With PET-OMat-S (machine-learned potential), we obtain for kesterite Cu2ZnSnSe4 [I-4] (+4.5% shear deformation between [100] and [001]) an E_strained − E_unstrained of 5.047 meV/atom and a τ of 1.503 GPa.
With PET-OMat-S (machine-learned potential), we obtain for Ba2SrAl2SnO9 [P-3m1] (+2.25% biaxial strain in the (0001) plane) an E_strained − E_unstrained of 11.15 meV/atom and a mean in-plane stress (negative in compression) of 5.996 GPa.